YAgF4 [P4/mmm] by DFT-r2SCAN => elastic constant (C11) 158 GPa, elastic constant (C12) 74.8 GPa, elastic constant (C13) 53.3 GPa, elastic constant (C33) 125 GPa, elastic constant (C44) 19.8 GPa, elastic constant (C66) 47.2 GPa
Mg9ZnGa2 [P4/mmm] by DFT-r2SCAN => elastic constant (C11) 72.9 GPa, elastic constant (C12) 33.8 GPa, elastic constant (C13) 34.8 GPa, elastic constant (C33) 70.9 GPa, elastic constant (C44) 30.1 GPa, elastic constant (C66) 30.5 GPa